Simulation summary

Calculations on FrAlF4·2H2O (space group C2/c) with DFT (r2SCAN) yield a distance to the next valence band of 0.00 eV.
With r2SCAN+rVV10, we obtain for Hf₂I₃Br₃ (space group P6̄2m) a quadrupole coupling size (I) of 261 MHz, a highest NQR line (I) of 70.2 MHz, a field gradient Vzz (Br) of -13.9 ×10²¹ V/m², a field gradient's asymmetry (Br) of 0.47, a quadrupole coupling size (Br) of 104 MHz and a highest NQR line (Br) of 53.6 MHz.
With DFT (r2SCAN), we obtain for Mg₅Au₂ (space group Ibam) a permittivity at 633 nm (ε1) of -18 and a permittivity at 633 nm (ε2) of 20.
With DFT (r2SCAN), we obtain for RuAuAl₂ (space group P4/mmm) a width of hyperbolic range of 0.00 eV and a mean interband ε2 from 800 to 2500 nm of 22.